First-principles data

the reaction CH3CH(O)CHN(CH2)CH2* → CH3CHCHN(CH2)CH2* + O* on Si-terminated NiSi2(111) was studied in harmonic transition-state theory on RPBE//rev-vdW-DF2, where its log10 kf(200 °C) in s⁻¹ equals 1.3, its log10 kf(300 °C) in s⁻¹ equals 3.5 and its log10 kf(400 °C) in s⁻¹ equals 5.0.
Within harmonic transition-state theory on r2SCAN+rVV10//rev-vdW-DF2, the reaction CH2C(C)C(C)CHCHC* → CH2C(C)CCHCHC* + C* on Ru(0001) (remark: the same calculation in rev-vdW-DF2 missed its lab check on barriers) is found to have a log10 kf(200 °C) in s⁻¹ of -0.7, a log10 kf(300 °C) in s⁻¹ of 1.7, a log10 kf(400 °C) in s⁻¹ of 3.4 and a base-10 logarithm of the per-site reverse rate constant in s⁻¹ at 300 °C and unit coverages of 2.6.
Within harmonic transition-state theory on r2SCAN+rVV10//rev-vdW-DF2, the reaction Mo(acac)* → Mo* + acac* on Mo(321) (acac: acetylacetonate) (remark: the same calculation in rev-vdW-DF2 missed its lab check on barriers) is found to have a log10 kf(200 °C) in s⁻¹ of 6.6, a log10 kf(300 °C) in s⁻¹ of 7.8, a log10 kf(400 °C) in s⁻¹ of 8.7 and a base-10 logarithm of the per-site reverse rate constant in s⁻¹ at 300 °C and unit coverages of 8.3.
the POF3* → PF3* + O* step on an Ir(111) surface pre-dosed with 2.9 PF3 per nm² (A = 1.03 nm²) was studied in harmonic transition-state theory on rev-vdW-DF2 (remark: this method missed its lab check on clean surfaces' barriers), where its log10 kf(200 °C) in s⁻¹ equals 12.4, its log10 kf(300 °C) in s⁻¹ equals 12.5, its log10 kf(400 °C) in s⁻¹ equals 12.6 and its base-10 logarithm of the per-site reverse rate constant in s⁻¹ at 300 °C and unit coverages equals 6.0.